Computed values

hybrid DFT (HSE06) predicts that MgBeZn2Se4 [R3m, #160] has a calculated min. direct gap of 2.902 eV.